Computed values

* amorphous InGaZnO4 of low density (4.75 g/cm³), O atom (bonded to 1 Ga and 1 Zn; to 1 In, 1 Ga and 1 Zn without the defect; 1.48 Å from the defect) at interstitial H (charge +1; as a hydroxyl; nearest metals Zn at 2.5 Å, In at 2.6 Å, Ga at 2.6 Å, Zn at 2.6 Å and Zn at 2.8 Å): DFT-r2SCAN (remark: such values missed their lab check; a learned potential made the glass; includes a lasting rearrangement of the glass) quadrupole coupling C_Q of ¹⁷O -4.54 MHz, field-gradient asymmetry η 0.77
* tetragonal-phase (P4mm) KNbO3(001) with MoO2-terminated SrMoO3(001) top and bottom contacts shorted together, 17-cation-layer film, KO termination, SrMoO3 (cubic perovskite) strained to the film lattice, abrupt monodomain model: r²SCAN+rVV10 (remark: this method missed its lab check; sensitive to the k-mesh; carriers spilled into the film in r2SCAN+rVV10, so barriers and fields reflect a pinned band edge, not the interface; includes any change in the interface's bonding) change in the electron barrier on polarization switching (pointing away from the electrode minus toward it) 0.47 eV, change in the electron barrier on polarization switching (pointing away from the electrode minus toward it, scaled to a thick film) 0.57 eV, effective screening length 0.067 Å
* LuRh3B2 (P6/mmm, No. 191): r²SCAN + spin-orbit coupling (remark: not checked against measurements) Fermi surface area summed over both spins 24.1 Å⁻², mean Fermi velocity 6.25 ×10⁵ m/s, density of states at the Fermi level 0.344 states/(eV atom)
* Ni (Fm-3m, No. 225), diffusion of interstitial Cl, ferromagnetically ordered: PBEsol on rescaled RPBE geometries (remark: not checked against measurements) migration barrier for diffusion in three dimensions (without zero-point energy) 0.66 eV, migration barrier for diffusion in three dimensions (with zero-point energy from RPBE) 0.64 eV
* gas-phase dissociation SnCl2(OiPr)⁻ → SnCl2 + OiPr⁻: ωB97M-V//ωB97X-D3(BJ) (remark: not checked against measurements) dissociation energy at 0 K 3.51 eV
* B20 PtAl: DFT-r2SCAN (remark: not checked against measurements) Fermi surface area summed over both spins 8.19 Å⁻², mean Fermi velocity 6.31 ×10⁵ m/s, density of states at the Fermi level 0.139 states/(eV atom)
* amorphous oxide with a metal composition of In:Ga:Zn = 5:1:3, Ga atom (bonded to 4 O; 3.72 Å from the defect) at an O vacancy holding one H (charge -1; as H on metal; the missing O was bonded to 2 In, 1 Ga and 1 Zn; nearest metals Ga at 2.0 Å, In at 2.2 Å, In at 2.2 Å, Zn at 2.3 Å and In at 3.4 Å): HSE06 on r²SCAN geometries (remark: such values missed their lab check; a learned potential made the glass; it may ionize in a larger cell; metals trap two of the electrons, and in HSE06 such forms are almost never as stable as charge +1) quadrupole coupling C_Q of ⁷¹Ga 13.5 MHz
* α-quartz SiO2(0001) with 9.7 geminal silanols per nm², recoil ejection of Si(OH)2 from the surface, COM kick to Si(OH)2 along the outward normal, E_recoil = 17.04 eV, 2 Si-O bonds to slab, group's Si at depth 1.00 Å from topmost atom, A_cell = 1.44 nm², T = 0 K, one run: r²SCAN molecular dynamics (remark: may be off, as the trajectory didn't conserve energy well) kinetic energy of the Si(OH)2 along the normal (at 183.05 fs) 0.27 eV, kinetic energy of the Si(OH)2 along the normal (at 254.7 fs) 0.30 eV, kinetic energy of the Si(OH)2 along the normal (at 310.47 fs) 0.11 eV
* α-Si3N4, Si-site Sb (SbSi), Wyckoff 6c, CN = 4 (N), d_avg = 1.74 Å: DFT-r2SCAN unpaired electrons (charge +1) 0.0, unpaired electrons (charge -1) 0.0, unpaired electrons (charge -2) 1, unpaired electrons (charge -3) 0.0, local moment on the Sb atom (charge -2, in its PAW sphere) 0.24 μB
* ordered Hf0.5Zr0.5O2 (Pc, No. 7), vacancy-Y pair (VO–YHf), polar orthorhombic phase, Hf and Zr in alternate (001) planes, charge +1, on the O site with 2 Hf at 2.04 to 2.13 Å and 1 Zr at 2.17 Å, atom: Y with 7 O at 2.18 to 2.89 Å, part of the defect: r²SCAN ΔSCF (remark: such values missed their lab check, which had only other elements) core-level Y 3d binding-energy shift (relative to Y on Hf's site at charge -1) 0.80 eV, initial-state part of the Y 3d shift (relative to Y on Hf's site at charge -1) 0.87 eV, final-state (screening) part of the Y 3d shift (relative to Y on Hf's site at charge -1) -0.07 eV
* Ruddlesden-Popper-type Ba2SnO4, I4/mmm symmetry, relaxed to zero stress, a ≤ b along the ideal RP parent axes: DFT-PBEsol (remark: the same calculation in PBEsol on the r2SCAN+rVV10 structure missed its lab check) optical permittivity along a 4.35, optical permittivity along b 4.35, optical permittivity along c 4.50
* uncharged 180° domain wall in an SnS-type monolayer of SnTe, at +4% strain along the armchair axis with the other axis held, started on a row with an upper metal, two walls per 6 cells: r²SCAN+rVV10 (remark: not checked against measurements; the wall may be at a saddle, and functionals differ widely) wall energy (negative if stripes are preferred) 42.69 meV/Å, peak polar displacement between the walls as a share of the uniform layer's 0.74
* activated complex in the gas-phase reaction between SiCl(CH3)3 and SiH(NH2)3 yielding SiH(CH3)3 and SiCl(NH2)3, singlet path; second reactant: a molecular model of a hydride on nitride; surface modeled: silicon nitride: ωB97X-D3(BJ) Si-Cl distance (breaking bond) 2.53 Å, Si-Cl Mayer bond order (breaking bond) 0.48, Si-H distance (breaking bond) 1.56 Å, Si-H Mayer bond order (breaking bond) 0.51, Si-H distance (forming bond) 1.65 Å, Si-H Mayer bond order (forming bond) 0.42
* Ti2AlN MAX phase: DFT-r2SCAN lattice constant a 2.9768 Å, lattice constant c 13.6203 Å; vs expt.: a = 2.989, c = 13.614 Å (H phase, 298 K)
* rutile TiO2 supercell (16 formula units) containing 1 oxygen vacancy and 2 Er substituting for Ti, lowest-energy configuration found, relaxed to zero stress, space group P1, ideal rutile axes with a ≤ b, single domain at 0 K and constant strain: DFT-PBEsol (remark: the same calculation in r2SCAN+rVV10 missed its lab check; the rutile cell can't hold a distortion that may lower it; the cell is polar, so this may be a frozen ferroelectric's response; undoped rutile TiO2 comes out much too soft) lowest principal static permittivity 34.7, middle principal static permittivity 84.3, highest principal static permittivity 153
* β-Ga2O3 (C2/m), Li on Ga's site, charge -2, on the Ga site with 6 O at 1.94 to 2.07 Å: DFT-r2SCAN Bader charge of O (mean over 3 atoms 2.0 Å from the defect's centre) -1.30 e, Bader charge of O (one atom 2.1 Å from the defect's centre) -1.31 e, Bader charge of O (mean over 2 atoms 2.3 Å from the defect's centre) -1.31 e, Bader charge of Ga (mean over 2 atoms 3.0 Å from the defect's centre) 1.99 e, Bader charge of Ga (one atom 3.1 Å from the defect's centre, the lower in value of 2 sorts there) 1.91 e, Bader charge of Ga (mean over 2 atoms 3.1 Å from the defect's centre, the higher in value of 2 sorts there) 2.00 e
* the aqueous equilibrium [La(HO2)(H2O)7]²⁺ ⇌ [La(HO2)(OH)(H2O)6]⁺ + H⁺, ligand, in any protonation state: peroxide: LC-ωPBE-D3(BJ)/SMD//B3LYP-D4 with no outer waters and a literature proton hydration energy (remark: the same calculation in ωB97M-V/SMD missed its lab check; the method's mean absolute error on like measurements is 4.1 log units) pKa at 25 °C 15.1
* ruthenium–barium neutral-atom pair in isolation, lowest electronic state found, head-on collision, vs. center-of-mass energy: scalar-relativistic MP2 (remark: not checked against measurements; less sure, as one determinant describes the pair poorly) distance of closest approach (at 1000 eV) 0.718 Å
* hexafluorobutadiene adsorbed on bare anatase TiO2(101), coverage 0.86 per nm², reacted: 2 of its F on 1 Ti, rearranged, and in the adsorbate 1 C-C bond formed: r²SCAN+rVV10 (remark: not checked against measurements; other products may be lower) reactive adsorption energy from the gas (negative if exothermic) -1.10 eV
* clean RuAl(110), In atom (in ClIn; bonded to Cl, and to 2 Ru of the surface) of reacted InCl3 (split into ClIn (on Ru) and 2 × Cl (on Al and Ru)), adsorption density 1.00 nm⁻²: RPBE ΔSCF on r²SCAN+rVV10 geometries (remark: its lab check passed, but had no case like this; its calibration, in a metal, may not carry over; other products may be lower) core-level In 3d5/2 binding energy (from the Fermi level, calibrated to one measured line) 443.83 eV
* amorphous indium-gallium oxide (3:1 In:Ga), O atom (bonded to 2 In and 1 Ga; 3.18 Å from the defect) at interstitial H (charge -1; as H on metal; nearest metals In at 1.7 Å, Ga at 2.3 Å, In at 3.0 Å, Ga at 3.2 Å and Ga at 3.2 Å): LAK on r²SCAN geometries (remark: such values missed their lab check; a learned potential made the glass; the structure isn't a minimum in HSE06; usually not the lowest form at this charge; includes a lasting rearrangement of the glass) quadrupole coupling C_Q of ¹⁷O 2.75 MHz
* gaseous TaMeCl3, name: trichloro(methyl)tantalum: ωB97M-V//ωB97X-D3(BJ) change in the cation's energy on relaxing from the neutral's geometry -0.49 eV
* amorphous In-Ga-Zn oxide (In:Ga:Zn = 2:3:1), O atom (neighbours Ga at 1.90 Å (which has 5 O), Ga at 1.99 Å (5 O), In at 2.22 Å (6 O), In at 2.37 Å (6 O)), defect-free, quenched sample 2: r²SCAN ΔSCF (remark: not checked against measurements; a learned potential made the glass) core-level O 1s binding-energy shift (relative to its element's mean in the defect-free film) 0.54 eV
* hcp Ru(0001) / C11b MoSi2(110) junction, bottom layer first, 3 lower to 1 upper surface cells, strain at most 1.9%, close-packed rows parallel: LAK + Landauer transport (remark: the same calculation in r2SCAN missed its lab check on sharp joins of pure metals; an idealized interface; sensitive to the cell, as the crystal has few channels) specific resistance 17.0 fΩ m², mean electron reflection probability (incident from the lower Ru) 97.4 %, mean electron reflection probability (incident from the upper MoSi2) 58.1 %, Landauer conductance per area 0.04563 ×10¹⁵ S/m²
* rupture of the Si–O bond of Si(OSiH3)F2-OSiH3 (a molecular model of SiO2) on attack by acetic acid in water, extra explicit waters: 3, etchant: 1 M, mechanism: associative: PBE0-D3(BJ)/SMD//B3LYP-D4 (remark: this method missed its lab check) Gibbs energy of the reactant complex relative to the separated reactants (25 °C) 32.9 kJ/mol, Gibbs energy of the intermediate relative to the separated reactants (adduct, 25 °C) 51.6 kJ/mol, Gibbs energy of the second transition state relative to the separated reactants (Si-O breaks and 2 H transfers, 25 °C) 84.3 kJ/mol, Gibbs energy of the product complex relative to the separated reactants (25 °C) 61.7 kJ/mol
* α-Al2O3(0001) (hydroxylated, bridging OH: 15.3 nm⁻²), band of the Si-O stretch of O bonded to two Al and Si (mixed with the skeletal bend at Si bonded to two C, N and O; one mode per cell) at the reacting site after the step O-H* + SiMe2(NMe2)2 → O-SiMe2(NMe2)* + HNMe2, 1.4 nm² supercell: DFT-PBEsol (remark: not checked against measurements; the product may have lower forms; rough, from few k-points) infrared intensity (per cell, summed over both in-plane directions) 27 km/mol
* gaseous WO2Br⁻, singlet, anion of: bromodioxotungsten: PBE0-D3(BJ)//ωB97X-D3(BJ) electronic energy of the triplet relative to the singlet 0.27 eV
* cubic CaF2, interstitial O atom (O_i): DFT-HSE06 (remark: a lower state may be missing; the guest may have taken a host atom's site; this method missed its lab check on levels) emission width at 300 K (hole capture at charge -2) 0.81 eV
* elementary step CO* -> C* + O* on the W(110) surface: optB88-vdW//rev-vdW-DF2 (remark: not checked against measurements) reaction energy (each species adsorbed separately) -1.81 eV
* surface reaction RuH2(PF3)_ads → RuH2_ads + PF3_ads over Ru(0001): rev-vdW-DF2 (remark: this method puts whole depositions too far uphill) reaction energy (each species adsorbed separately) -0.40 eV
* V_O near the a-Al2O3/a-SiO2 interface, site in the amorphous Al2O3 film, 2.6 Å off interface 1, CN = 3 (Al): DFT-HSE06 (remark: one site in one model; a nearby site is lower; a lower state of another sort isn't counted; not converged with the cell's size; a lower structure may be missing; this method missed its lab check) vertical level above valence band of amorphous Al2O3 (charge +2 to +1) 4.30 eV, relaxation energy after the vertical transition (charge +2 to +1) 1.47 eV, vertical level above valence band of amorphous Al2O3 (charge +1 to +2) 1.54 eV, relaxation energy after the vertical transition (charge +1 to +2) 1.30 eV, mass-weighted displacement ΔQ between the charge states (+2/+1) 2.9 amu^½ Å
* gas-phase reaction Al(MeCp)I2 → Al(MeCp)I + I: a collision-limit estimate on ωB97M(2)//PBE0-D3(BJ) with Lindemann falloff (remark: not checked against measurements) log10 of an upper bound on the rate constant in s⁻¹ (300 °C, in 100 Pa of N2) -12.0